Calculated properties

When the reaction O-H* + SiMe2(NMe2)2 → O-SiMe2(NMe2)* + HNMe2 (SiMe2(NMe2)2 = bis(dimethylamino)dimethylsilane) on amorphous SiO2 with 4.1 OH/nm² (A = 1.45 nm² per cell) is calculated with r2SCAN+rVV10 (remark: this method missed its lab check on barriers; one patch of a glass that a learned potential made; the slab has a lower form), the activation energy from the adsorbed state is 0.50 eV and the E_TS relative to the separated reactants is -0.80 eV.
We ran PBE0-D3(BJ)/SMD//B3LYP-D4 on the aqueous cleavage of the Hf-N bond of Hf(NH2)3-NHHf(NH2)3 (a cluster model of a nitrogen-rich nitride of Hf) by HF (3 additional explicit waters, etchant concentration 1 mol/L, via initial coordination of the entering group to the metal) (remark: this method missed its lab check; the change with temperature is unreliable; the metal has fewer neighbors than in many solids, so may react far more easily than its film; the metal may hold too few waters; ωB97M-V's barriers on metals are below measured ones; forms with a further bridge, which can be much lower, were left out) and found that its log10(k_Eyring/s⁻¹) per bond at 80 °C with 1 mol/L etchant is 6.4.
We ran ωB97X-D3(BJ) on the gas-phase reaction Al(CH3CH(CH3)O)(CH3)2 + SiH3OSiOSiH3 → Al(Si(CH3)(OSiH3)2)(CH3CH(CH3)O)(CH3) (second reactant: a molecular model of a twofold Si, which is a silylene; surface modeled: silica) (remark: the new group bends back onto the metal, which a surface may not allow) and found that its net atomic charge of Al in the product from Hirshfeld population analysis is 0.45 e and its Hirshfeld charge of the reaction-site Si atom in the product is 0.35 e.
When an O atom (bonded to 1 In, 1 Ga and 1 Zn; 2.46 Å from the defect) at an O vacancy holding two H (charge +2; as one H on metal and a hydroxyl; the missing O was bonded to 1 In, 1 Ga and 1 Zn; nearest metals In at 2.0 Å, Ga at 2.0 Å, Zn at 2.5 Å, Zn at 2.9 Å and Ga at 2.9 Å) in amorphous InGaZnO4 (cooled at 3 K/ps) is calculated with HSE06 on r2SCAN geometries (remark: such values missed their lab check; a learned potential made the glass), the ¹⁷O C_Q is 4.08 MHz.
We ran optB88-vdW//rev-vdW-DF2 on cyclo[CCHCHCH(O)CHCH]_ad + O_ad → cyclo[CCCHCH(O)CHCH]_ad + OH_ad on the (10-15) surface of Ru (remark: the same calculation in rev-vdW-DF2 missed its lab check) and found that its transition-state energy relative to the separately adsorbed reactants is 1.66 eV.
We ran r2SCAN+rVV10 on vacancy-compensated antipolar Pbca-Hf0.5Zr0.5O2 (6.25 cation% Gd, 6.25 cation% Sc, 3.12% of O sites vacant) (σ = 0, single SQS configuration, Hf14Zr14Gd2Sc2O62) and found that its effective number of nearest neighbors of Sc is 6.3, its mean interatomic distance from Sc to its bonded neighbors is 2.139 angstrom, its effective number of nearest neighbors of O is 3.4 and its mean interatomic distance from O to its bonded neighbors is 2.140 angstrom.
We ran r2SCAN+rVV10 on zinc blende Ga0.75Sc0.25N with Al on 33.3% of the cation sites (stress-free, one quasi-random Ga20Al16Sc12N48 cell) (remark: not checked against measurements) and found that its energy relative to the wurtzite phase is 64.7 meV per formula unit.
When interstitial C in HfSi (Pnma) is calculated with DFT (r2SCAN) (remark: not checked against measurements), the ΔE_f relative to the most stable C site (Hf-rich limit set by E_f = 0 for a native defect) is 2.10 eV, the ΔE_f relative to the most stable C site (Si-rich limit set by E_f = 0 for a native defect) is 0.00 eV and the formation energy relative to the most stable C site, at the midpoint of the chemical potential range is 0.13 eV.
We ran DFT (r2SCAN) on vacancy-mediated migration of silicon in titanium monocarbide (Fm-3m, #225) (substitutional on the C site, paired with V_C) (remark: not checked against measurements) and found that its binding energy of the solute–vacancy pair (positive values mean binding) is 0.09 eV.
When the reaction Ru(dmpd)2 → Ru(dmpd)* + dmpd* (Ru(dmpd)2 = bis(2,4-dimethylpentadienyl)ruthenium) on amorphous HfO2 with 6.7 OH per nm² (1.19 nm² cell) is calculated with HSE06-D3(BJ)//r2SCAN+rVV10 (remark: not checked against measurements; one patch of a glass that a learned potential made; other bonds change too), the ΔE_rxn (separated reactants → adsorbed products) is 0.80 eV.
When the aqueous conversion of [Ni(C2H2O2S)(H2O)4] (octahedral, triplet, ligand bound by 1 carboxyl O and 1 thiol S) to [Ni(C2H2O2S)(H2O)3] (trigonal bipyramidal, triplet, ligand bound by 1 carboxyl O and 1 thiol S) (balanced by liquid water; ligand, in any protonation state: thioglycolate) is calculated with LC-ωPBE-D3(BJ)/SMD//B3LYP-D4 with no outer waters (remark: not checked against measurements), the standard ΔG at 25 °C is 0.9 kJ mol⁻¹.
We ran PBE0-D3(BJ) on the gas-phase reaction WCl4(NMe2)2 → WCl3(NMe2)2 + Cl and found that its R(W-Cl_LG) in the reactant, LG = leaving group is 2.335 angstrom, its summed Wiberg-Mayer bond order to the departing ligand is 0.78, its relaxed bond stiffness (inverse compliance) of the bond being cleaved is 172 N/m, its total Bader charge of the departing ligand in the reactant complex is -0.55 e and its electronic dissociation energy to frozen fragments is 371 kJ mol⁻¹.
When the reaction Rh(C2H4)2(Cp)* + H* → Rh(C2H4)2* + CpH* on Rh(211) is calculated with r2SCAN+rVV10//rev-vdW-DF2 (remark: the same calculation in rev-vdW-DF2 missed its lab check; only an estimate, as no saddle converged; the slab's lower magnetic state isn't used), the transition-state energy relative to the separately adsorbed reactants is 0.86 eV.
When gaseous Ta(OEt)4⁺ (singlet, cation of: tetraethoxotantalum) is calculated with ωB97X-D3(BJ), the net Hirshfeld charge on the Ta atom is 1.00 e and the Hirshfeld charge on each ethoxo ligand is 0.00 e.
When a two-atom system of uncharged P and Sc in free space (lowest-lying state found, measured from the free-atom dissociation limit) is calculated with scalar-relativistic MP2 (remark: not checked against measurements; less sure, as one determinant describes the pair poorly), the E_int at R = 0.3 Å is 2745.2 eV and the E_int at R = 1.3 Å is 19.50 eV.
We ran optB88-vdW//r2SCAN+rVV10 on the reaction Ru(tmm)(CO)3 → Ru(tmm)(CO)2* + CO (Ru(tmm)(CO)3 = tricarbonyl(trimethylenemethane)ruthenium) at a full inhibitor layer of aniline (bound by aniline + OH* → C6H6N* + H2O; 3.9 per nm²), less one molecule per cell, on amorphous Ta2O5 with 4.7 OH/nm² (A = 1.27 nm² per cell) (remark: not checked against measurements; one patch of a glass that a learned potential made; the slab has a lower form) and found that its E_TS relative to the separated reactants is 1.08 eV, its activation energy from the adsorbed state is 1.85 eV, its inhibitor-induced shift in transition-state energy (inhibited minus uninhibited surface, each at its best site) is 0.53 eV, its ΔE_rxn (separated reactants → adsorbed products) is 0.74 eV and its overall reaction energy, separated reactants to separated products is 0.93 eV.
We ran optB88-vdW//r2SCAN+rVV10 on the reaction Ru(EtCp)2 → C14H17Ru* + H* (by C-H scission; Ru(EtCp)2 = bis(ethylcyclopentadienyl)ruthenium) at a full inhibitor layer of 3-hexyne (bound by hexyne → C6H9* + ½ H2; 3.3 per nm²) on bare molybdenum(110) (A = 1.54 nm² per cell) (remark: not checked against measurements; the inhibitors move aside, over an unknown barrier) and found that its ΔE_rxn (separated reactants → adsorbed products) is 0.23 eV.
We ran CCSD(T)//ωB97X-D3(BJ) on the gas-phase dissociative ionization e⁻ + NEtMe2 → CH2NMe2⁺ + CH3 + 2 e⁻ (parent molecule: ethyldimethylamine) and found that its thermochemical threshold at 0 K is 8.88 eV.
When the reaction Co(iPr-amd)2(g) + 2/3 Si3H8(g) → CoSi2(s) + 2 CH3CCH(g) + 4 CH3CN(g) + C2H4(g) + 23/3 H2(g) (iPr-amd: N,N'-diisopropylacetamidinate) is calculated with optB88-vdW//rev-vdW-DF2 (remark: this method missed its lab check, putting depositions too far uphill), the reaction energy (electronic) is 8.57 eV, the reaction free energy at 200 °C with each gas at 1 bar is -2.14 eV, the reaction free energy at 300 °C with each gas at 1 bar is -4.00 eV and the reaction free energy at 400 °C with each gas at 1 bar is -5.86 eV.
We ran B2GP-PLYP-D3(BJ)//ωB97X-D3(BJ) on electron-impact dissociative attachment of C2F5I gas forming CF3CFI and F⁻ (parent molecule: pentafluoroiodoethane) (remark: not checked against measurements) and found that its thermochemical threshold at 0 K is 1.40 eV.
We ran ωB97M-V//PBE0-D3(BJ) on the gas-phase reaction MoO2(Me-amd)2 + H2 → MoO2H(Me-amd) + HMe-amd (Me-amd: N,N'-dimethylacetamidinato) (remark: not checked against measurements) and found that its apparent enthalpy barrier of the single step at 298 K, relative to infinitely separated reactants is 119.2 kJ mol⁻¹, its one-step Gibbs activation energy at 298 K and 1 bar with respect to the free reactants is 159 kJ mol⁻¹, its one-step Gibbs activation energy at 500 K and 1 bar with respect to the free reactants is 185 kJ mol⁻¹ and its one-step Gibbs activation energy at 700 K and 1 bar with respect to the free reactants is 213 kJ mol⁻¹.
When BaGe (Cmcm) (r2SCAN structure, axes c < a < b) is calculated with DFT-PBEsol, the average Fermi velocity is 4.58 ×10⁵ m/s.
When Mg (I4/mmm) ((101) top surface, current in that plane and perpendicular to [11-1], single crystal with fully diffuse surfaces) is calculated with r2SCAN + a Boltzmann size-effect model (remark: in this method it relaxed into a higher symmetry; the lattice has imaginary phonons at 295 K in one or more functionals), the 295 K resistivity of a 5 nm-thick film is 10.6 micro-ohm cm, the 295 K resistivity of a 10 nm-thick film is 7.10 micro-ohm cm and the 295 K resistivity of a 20 nm-thick film is 5.20 micro-ohm cm.
We ran r2SCAN+rVV10//rev-vdW-DF2 on the reaction Ti(N(CH3)2)N* → TiN* + N(CH3)2* on N/Ti-terminated TiN(100) (remark: this method puts whole depositions too far uphill) and found that its reaction energy relative to isolated adsorbed species, without coadsorbate interactions is 1.41 eV.
When aqueous-phase [Al(NO2)(H2O)5]2+ (octahedral, singlet, ligand bound by 1 O; ligand, in any protonation state: nitrite) is calculated with ωB97M-V/SMD//B3LYP-D4 with 12 explicit outer waters, the net intrinsic atomic orbital charge of the outer-sphere water molecules is 0.77 e.
We ran HSE06 (partly with r2SCAN force constants) + T-matrix and Boltzmann transport on a cerium-for-magnesium substitution in magnesia (1×10²⁰ cm⁻³ of defects in the +2 charge state, neglecting phonon-carrier scattering) (remark: the same calculation in r2SCAN missed its lab check on dopants that give free carriers; the defect's scattering is probably a little low) and found that its mean phonon relaxation rate due to defect scattering at 2 THz is 3.0 ns⁻¹, its mean phonon relaxation rate due to defect scattering at 3 THz is 32 ns⁻¹, its mean phonon relaxation rate due to defect scattering at 4 THz is 370 ns⁻¹, its mean phonon relaxation rate due to defect scattering at 6 THz is 120 ns⁻¹, its mean phonon relaxation rate due to defect scattering at 8 THz is 150 ns⁻¹ and its mean phonon relaxation rate due to defect scattering at 12 THz is 230 ns⁻¹.
When the addition reaction MoO2Br2 + HI → MoO(OH)Br2I in the gas phase is calculated with PBE0-D3(BJ)//ωB97X-D3(BJ) (remark: not checked against measurements; part of the path wasn't followed, so the barrier may be higher), the enthalpy of the singlet transition state relative to the separated reactants at 298 K is 47.4 kJ mol⁻¹.
When hfac* + NH3* → Hhfac* + NH2* on Ir(111) (Hhfac: hexafluoroacetylacetone (enol), hfac: hexafluoroacetylacetonate) is calculated with rev-vdW-DF2 (remark: not checked against measurements), the reaction energy relative to isolated adsorbed species, without coadsorbate interactions is 0.27 eV.
We ran DD-PBE0 + transition-state theory with r2SCAN prefactors on O-site vacancy in amorphous quaternary In–Ga–Zn–O, In:Ga:Zn = 2:1:1 (averaged across samples) (remark: a learned potential made the glass; not checked against measurements) and found that its lg(D / cm² s⁻¹) at 100 °C for q = +2 is -19.0, its lg(D / cm² s⁻¹) at 200 °C for q = +2 is -15.3, its lg(D / cm² s⁻¹) at 300 °C for q = +2 is -12.9 and its lg(D / cm² s⁻¹) at 400 °C for q = +2 is -11.2.
We ran DFT (r2SCAN) on an interstitial arsenic atom in ScAl7N8 (Cm, #8) (ordered phase of the alloy) (remark: the guest may have taken a host atom's site) and found that its Bader charge of the As atom in charge state -3 is -2.28 e.
When a two-atom system of uncharged Cu and Ba in free space (lowest of the calculated electronic states) is calculated with scalar-relativistic r2SCAN, the HOMO energy at 0.7 Å is -2.46 eV, the HOMO energy at 0.8 Å is -2.49 eV, the HOMO energy at 0.9 Å is -2.45 eV, the HOMO energy at 1 Å is -2.56 eV, the HOMO energy at 1.1 Å is -2.67 eV and the HOMO energy at 1.2 Å is -2.74 eV.
We ran ωB97M-V//r2SCAN+rVV10 with a CCSD(T) cluster correction on the reaction GeH3* → GeH* + H2(g) (elimination from an adsorbed fragment; the group's H leaves with one of its own H atoms) at the two atoms of one dimer (Si-GeH3 and Si-H) on H/Si(001)-(2×1), H-covered everywhere but the reaction site (A = 2.36 nm² per surface cell) (remark: not checked against measurements; the surface rearranged as it relaxed) and found that its energy of reaction to the separated products is 1.48 eV, its energy of reaction to the adsorbed products (desorption not included) is 1.42 eV and its desorption energy of the volatile product is 0.06 eV.